crystal	symmetry	case	method	remark	result
bixbyite In₂O₃	-	nearest-neighbor F_{O}–V_{In} pair, In site with O coordination number 6 and average bond distance 2.19 Å, supercell moment 1 μB for charge +1, 0 μB for charge 0	DD-r2SCAN + one-dimensional multiphonon theory with HSE06 coupling	one charge is never the lowest (negative U); other routes probably dominate; such values missed their lab check badly, and real capture can be far faster	direct multiphonon capture cross-section at 300 K (electron capture at charge +1) 3.3e-17 cm²
a-InGaO (In:Ga = 1:5)	-	Ga atom (bonded to 5 O; 3.80 Å from the defect) at an O vacancy holding one H (charge +1; as H on metal; the missing O was bonded to 3 Ga; nearest metals Ga at 1.8 Å, Ga at 1.9 Å, Ga at 2.2 Å, Ga at 3.6 Å and Ga at 3.8 Å)	DFT-r2SCAN	such values missed their lab check; a learned potential made the glass	quadrupole coupling C_Q of ⁷¹Ga -18.2 MHz; field-gradient asymmetry η 0.16
thermal ALD of Ti5Si3 on Si/Ti-terminated Ti5Si3(0001) from TiCpCl3, then SiH4, then H2	-	doses: 10 Pa for 2 s then 100 Pa for 10 s then 100 Pa for 10 s, with 5 s purges	a mean-field microkinetic model on optB88-vdW//rev-vdW-DF2 (worse than guessing on published processes)	this model missed its lab check; the model has no sink for the precursor's carbon, so any that stays limits growth; no growth of Ti5Si3; that may be false, as this functional puts deposition too far uphill; the amount may depend on the film's assumed reach; not yet steady	net Si growth per cycle (200 °C) 0.093 atoms/nm²; net Ti growth per cycle (200 °C) 0.0087 atoms/nm²
SiC	P63mc	recoiling C atom, 4H polytype, on one of the polytype's inequivalent sites, bonded to 4 Si, 192-atom cell at 0 K, kicked along [-1 0.52 0.48 0.73], 45° from pointing at a bonded neighbour, on a line that passes 0.9 Å from the Si atom 4.3 Å ahead, one trajectory after a recoil of 27.1 eV	r2SCAN molecular dynamics	-	number of vacant C sites left 1; number of vacant Si sites left 0.00; number of atoms left out of place (interstitial, shifted or on another element's site) 2; number of atoms that took a like atom's site 0.00; final distance of the struck atom from its site 4.1 Å
polar orthorhombic HfO₂	Pca2₁, #29	nearest-neighbor F_{O}–Ti_{Hf} pair, charge 0, spin 1/2, on the O site with 3 Hf at a mean 2.10 Å, about C1 symmetry, nucleus: O with 1 Ti at 2.09 Å and 3 Hf at 2.11 to 2.21 Å, 2.09 Å from the atom with the most spin	r2SCAN on HSE06 geometries	the electron may be partly the host's own; in a test radical the isotropic part was over 25% off the all-electron value	isotropic ¹⁷O hyperfine coupling a 2.14 MHz; axial ¹⁷O hyperfine coupling b (A∥ = a + 2b) -1.58 MHz
a-InZnO (In:Zn = 2:1)	-	O atom (bonded to 3 In and 1 Zn; 3.90 Å from the defect) at interstitial H (charge +1; as a hydroxyl; nearest metals In at 2.7 Å, In at 2.8 Å, Zn at 2.8 Å, In at 2.9 Å and In at 3.1 Å)	DFT-r2SCAN	such values missed their lab check; a learned potential made the glass; the sign means little, as η is near 1	quadrupole coupling C_Q of ¹⁷O -1.50 MHz; field-gradient asymmetry η 0.91
the transition state of the gas-phase oxidative addition NbCp(CO)3 + CH3CH2I → Nb(C2H5)CpI(CO)3	-	singlet path	ωB97X-D3(BJ)	-	C-I distance (breaking bond) 2.63 Å; C-I Mayer bond order (breaking bond) 0.50; Nb-C distance (forming bond) 3.18 Å; Nb-C Mayer bond order (forming bond) 0.32; Nb-I distance (forming bond) 2.86 Å; Nb-I Mayer bond order (forming bond) 0.77
BPSG with an atomic ratio B:P:Si = 3:2:14 (modeled as Si₂₈B₆P₄O₇₅)	-	reaction Si-O + H2S → Si-SH + H-O of one molecule with one Si-O bond, averaged over 3 representative bonds	r2SCAN+rVV10	this method missed its lab check on reaction energies; the glass is a bond-switching model	reaction energy (from the free gas and the empty glass, negative if favourable) 1.37 eV
a single W adatom on Al(111) with Ru in a quarter of its top layer	-	-	transition-state theory on r2SCAN+rVV10	not checked against measurements; the adatom is metastable, as it's lower once it enters or rearranges the surface; the adatom is partly embedded, or the surface buckles under it; functionals disagree on its spin; the added element's arrangement is assumed	rate per path of hopping in the easiest direction (25 °C) 2.6e-32 s⁻¹; rate per path of hopping in the easiest direction (100 °C) 2.2e-23 s⁻¹; rate per path of hopping in the easiest direction (250 °C) 3.1e-13 s⁻¹; rate per path of hopping in the easiest direction (400 °C) 1.3e-07 s⁻¹
AlN (aluminum nitride)	P6₃mc, #186	As substituting for N at a c-type threading screw dislocation (TSD), Burgers vector b = [0001], ξ ∥ [0001], most stable core structure found, defect spacing of 10.0 Å along the dislocation line	dielectric-dependent r2SCAN hybrid on r2SCAN geometries	the same calculation in r2SCAN missed its lab check in Si; the core shifts or is rebuilt, so it depends on the defects' spacing	binding energy to the dislocation (positive if they attract, charge 0) 5.34 eV
HfZrO4	Pc	Al on Hf's site next to C on O's site, polar orthorhombic phase, Hf and Zr in alternate (001) planes, charge 0, spin 1/2, on the O site with 2 Hf and 1 Zr at a mean 2.11 Å, about C1 symmetry, nucleus: Zr with 7 O at 2.09 to 2.26 Å, 3.15 Å from the atom with the most spin	r2SCAN on HSE06 geometries	the isotropic part is numerically unsure by about 3 MHz; the isotropic part lacks core polarization; in a test radical the isotropic part was over 25% off the all-electron value	isotropic ⁹¹Zr hyperfine coupling a -12.2 MHz
MoC (molybdenum carbide)	P6̄m2, #187	Zn diffusion via vacancies, occupying the C lattice site, associated with a missing C atom	RPBE on r2SCAN geometries	the same calculation in r2SCAN missed its lab check	activation energy of diffusion at a fixed vacancy concentration 1.55 eV
reconstructed F/NH-containing amorphous Si₃N₄ with 5.2 nm⁻² of adsorbed HF	-	1.16 nm² supercell	r2SCAN+rVV10	a rebuilt layer, which a real surface needn't reach; one patch of a glass that a learned potential made	mean Bader charge (added H bonded to 1 N) 0.46 e; mean H-N bond length (added H bonded to 1 N) 1.027 Å
diamond-cubic Ge	-	nearest-neighbor Ga_{Ge}–Sb_{Ge} pair, lowest-energy configuration for each charge state	DFT-HSE06	-	change in formation energy at a hydrostatic volume change of -1.5% (charge 0) 81 meV; change in formation energy at a hydrostatic volume change of +1.5% (charge 0) -79 meV; change in formation energy at -2% biaxial strain in the (001) plane in the most favourable orientation (charge 0) 140 meV; change in formation energy at +2% biaxial strain in the (001) plane in the most favourable orientation (charge 0) -138 meV; change in formation energy at -1% strain under uniaxial stress along [110] in the most favourable orientation (charge 0) 33 meV; change in formation energy at +1% strain under uniaxial stress along [110] in the most favourable orientation (charge 0) -35 meV
the gas-phase oxidative addition WCp2 + SiH2Cl2 → W(SiH2Cl)Cp2Cl	-	-	transition-state theory with Eckart tunneling on PBE0-D3(BJ)//ωB97X-D3(BJ)	the same calculation in ωB97M-V missed its lab check on rates; needs a change of spin, so may be far slower; overstated, as the saddle lies below the reactants; may be far slower at low pressure; strong spin-orbit coupling is left out	log10 of the rate constant in cm³ molecule⁻¹ s⁻¹ (100 °C, triplet path, high-pressure limit) -14.9; log10 of the rate constant in cm³ molecule⁻¹ s⁻¹ (200 °C, triplet path, high-pressure limit) -14.9; log10 of the rate constant in cm³ molecule⁻¹ s⁻¹ (300 °C, triplet path, high-pressure limit) -14.8; log10 of the rate constant in cm³ molecule⁻¹ s⁻¹ (400 °C, triplet path, high-pressure limit) -14.8
SiO₂/Si(110)	-	O atom (bonded to 2 Si at 1.61 to 1.62 Å with an angle of 126°; 2.0 Å from the defect's centre; 5.3 Å into the amorphous SiO2 from the interface) at a Si dangling bond (backed by three O) with added F (charge 0; 4.6 Å into the amorphous SiO2 from the interface) in a stack	PBEsol ΔSCF on HSE06 geometries	atoms' shifts narrowly missed their lab check; one small model of the interface	core-level O 1s binding-energy shift (relative to the mean line inside the amorphous SiO2 without the defect) 0.10 eV; initial-state part of the O 1s shift (relative to the mean line inside the amorphous SiO2 without the defect) 0.05 eV; final-state (screening) part of the O 1s shift (relative to the mean line inside the amorphous SiO2 without the defect) 0.05 eV